DFT results

Within ωB97X-D3(BJ), gaseous GeH3(NMe2) (name: (dimethylamino)germane) is found to have a shortest Ge-H distance (center to ligand) of 1.536 Å, a longest Ge-H distance (center to ligand) of 1.549 Å, a Ge-N distance of 1.838 Å, a smallest H-Ge-H angle of 109 degrees, a largest H-Ge-H angle of 112 degrees and a smallest H-Ge-N angle of 107 degrees.

Within ωB97X-D3(BJ), gaseous GeH3(NH2)⁺ (doublet, cation of: aminogermane) is found to have a shortest Ge-H distance (center to ligand) of 1.517 Å, a longest Ge-H distance (center to ligand) of 1.524 Å, a Ge-N distance of 1.978 Å, a smallest H-Ge-H angle of 116 degrees, a largest H-Ge-H angle of 118 degrees and a smallest H-Ge-N angle of 98 degrees.